r²SCAN run on NaBaGdWO6 (#216) finished: largest atomic moment = 6.83 μB, magnetisation = 0.56 T, lead of parallel spins over the best other order = 0.0 meV per magnetic atom
HSE06 run on Lu4N2S3 (#58) finished: volume = 19.3 Å³ per atom
r²SCAN run on Sr2FeRhO6 (strontium iron rhodium oxide) (#187) finished: volume = 12.1 Å³ per atom
HSE06 run on LiIrP2 (P63/mmc) finished: computed band gap = 0.36 eV